Calculated properties

At the rev-vdW-DF2 level, a two-dimensional crystal of Fe$_{2}$PCl [P4mm] (3-layer stack) (remark: doubtful) shows an energy of cleavage of 0.5 J m⁻².
At the DFT-r2SCAN level, a (010) slab of WNbSi$_{4}$ (approximately 12 Å in thickness, {001}-oriented with respect to the parent tetragonal axes) shows an electronic DOS in a window of about ±0.2 eV centered on the Fermi energy of 0.375 states/eV per atom.